First-principles data

Hf₂TiRh₉ (#123) was studied in DFT (r2SCAN), where its D(EF) with spin-orbit interaction equals 0.85 per eV per atom and its cohesive energy with SOC equals 6.07 eV/atom.
Pt₂RhIn (#139) was studied in DFT (r2SCAN), where its D(EF) with spin-orbit interaction equals 0.76 per eV per atom.
LaPt3Si2 (C2/m) was studied in DFT (r2SCAN), where its D(EF) with spin-orbit interaction equals 0.44 per eV per atom and its cohesive energy with SOC equals 5.78 eV/atom.
Mg₃Ir₂Cu (#65) was studied in DFT (r2SCAN), where its D(EF) with spin-orbit interaction equals 0.24 per eV per atom and its cohesive energy with SOC equals 3.90 eV/atom.
Within DFT (r2SCAN), AcCdSi (#74) is found to have a D(EF) with spin-orbit interaction of 0.51 per eV per atom.
Within DFT (r2SCAN), SnNbSe₂ (#187) is found to have a D(EF) with spin-orbit interaction of 0.31 per eV per atom.
Sc₂Pt₃Cu₃ (#47) was studied in DFT (r2SCAN), where its D(EF) with spin-orbit interaction equals 0.45 per eV per atom and its cohesive energy with SOC equals 5.10 eV/atom.
Y₃Pt₇Ag₂ (#166) was studied in DFT (r2SCAN), where its D(EF) with spin-orbit interaction equals 0.62 per eV per atom.